Simulation summary

Formula & Symmetry & Case & Method & Computed electronic band gap [eV] \\
\hline
IrPdCuAl intermetallic & F-43m & -0.5% axial strain in the [110] direction & hybrid DFT (HSE06) & 0.0 \\